First-principles data

HISS run on CaLaInSn (F4̄3m, no. 216) finished: DOS within ~0.4 eV of EF = 0.507 states/eV per atom
r²SCAN+D3(BJ) run on Sc₂Ru₁₂P₇ (P6̄, no. 174) finished: DOS within ~0.4 eV of EF = 0.484 states/eV per atom
r²SCAN run on Sr₄PbO₅ (I4, no. 79), neutral vacancy on the Pb sublattice, 40-atom cell, from the pure elements finished: formation enthalpy = 1.92 eV
r²SCAN run on Sr2BaCa3N2Sb2 (Fmmm) finished: mean atomic volume = 26.3 Å^3/atom
PET-OMat-S (machine-learned potential) run on MgPt₂In (I4/mmm, no. 139) finished: mean atomic volume = 16.9 Å^3/atom
r²SCAN run on KAgReBrCl₅ (P1, no. 1) (remark: doubtful) finished: average electron effective mass = 1.89 m₀
optB88-vdW run on chalcopyrite CuAlSe₂, As on the Cu site, 25% As finished: calculated largest gap near EF = 0.563 eV, calculated energy gap between occupied and unoccupied states = 0.563 eV [measured: undoped CuAlSe2 (chalcopyrite, I-42d): band gap = 2.65 eV (110 K, direct)]
r²SCAN run on MoRu₂Co (P6̄m2, no. 187), (112̄0) slab, 4.0 Å film finished: magnetic moment per atom = 0.61 Bohr magnetons per atom
r²SCAN run on Cu₂AlGaSe₂Te₂ (C2, no. 5) finished: compression modulus = 62 GPa
rev-vdW-DF2 run on YRh₂GaSi (P4/nmm, no. 129) finished: DOS within ~0.4 eV of EF = 0.576 states/eV per atom
BEEF-vdW run on HfTiTa₂Pt₂S₁₂ (P1, no. 1) finished: calculated band gap Eg = 0.00 eV
r²SCAN+D3(BJ) run on Ba5Bi3O (Fmmm), neutral O vacancy, 36-atom cell, from the pure elements finished: formation enthalpy = 5.10 eV
MACE-MPA-0+D3(BJ) (machine-learned potential) run on BaMg₂N₂O₈ (P3̄, no. 147) finished: elastic constant C44 = 13.26 GPa, highest phonon frequency at q = 0 for the cell used in the calculation = 955.5 cm^-1, Poisson's ratio (Voigt–Reuss–Hill average) = 0.317, longitudinal sound velocity vl (polycrystalline) = 5.240 km/s, speed of sound (shear waves, polycrystal) = 2.714 km/s, Debye temperature from elastic constants = 375.9 K
rev-vdW-DF2 run on Ti2NbCN2 (I4/mmm) finished: DOS within ~0.4 eV of EF = 0.383 states/eV per atom
HISS+SOC run on AuAgIn (I4mm, no. 107), (110) slab, 10.1 Å film finished: DOS within ~0.2 eV of EF = 0.254 states/eV per atom
r²SCAN run on Mo₂Ir₃Co₃ (Pm, no. 6), neutral antisite Co on the Ir sublattice (site 1 of 3), 32-atom cell finished: average outward displacement of the defect's nearest neighbors = -0.025 Å, maximum displacement of a host atom from its unrelaxed position = 0.036 Å
PBEsol run on K₂PbGe₂Se₄ (C2/m, no. 12) (remark: doubtful) finished: harmonic average of the effective mass of holes over crystal directions = 0.269 m₀
LDA run on Mg₂CdZn₃S₆ (P31m, no. 157) finished: harmonic average of the effective mass of holes over crystal directions = 0.490 m₀
HSE06 run on Ag₃Zn₄Al₄ (P1̄, no. 2), neutral vacancy on the Ag sublattice (next to 2 Ag, 5 Al and 5 Zn), 33-atom cell, from the pure elements (remark: doubtful: it includes the strain energy of another functional's geometry) finished: formation enthalpy = 0.53 eV
rev-vdW-DF2 run on ZrW4Mo5 (P4/mmm), (101) surface, 12.4 Å film (remark: doubtful: it includes the strain energy of another functional's geometry) finished: specific surface energy = 3.56 J m-2
PBEsol run on cubic Hf₃N₄ (I4̄3d, no. 220), Pd on the Hf site, 1 in 12 finished: substitutional energy = 7.82 eV
HSE06 run on RbK₂Ag₃Sb₂ (R3̄m, no. 166), Cd on the Ag site, 1 in 12 (remark: doubtful: it includes the strain energy of another functional's geometry) finished: substitutional energy = 0.89 eV
HSE06 run on ZrS3, Cl substituting for S (3-fold site) in a sheet, 16.7% Cl (remark: doubtful: the k-mesh, or the interpolation on it, may be too coarse) finished: vacuum work function = 5.29 eV
r²SCAN run on NaRhSe₂ (R3m, no. 160), Cl on the Se site (site 1 of 2), 25% Cl (remark: doubtful) finished: total spin moment ms of the cell = 0.225 μB, max. atomic spin moment ms = 0.170 μB